Compound, Method, Remark, "Vacancy-mediated migration barrier of substitutional Zr on Cu sites along [001], as an Zr–vacancy pair [eV]", "Vacancy-mediated migration barrier of substitutional Zr on Cu sites along [2-30], as an Zr–vacancy pair [eV]", "Zr interstitial/interstitialcy migration energy, [001] direction [eV]"
Zr diffusion along the Σ13 (320)[001] symmetric tilt grain boundary in fcc Cu, RPBE, the same calculation in r2SCAN missed its lab check, 1.30, 1.85, 1.63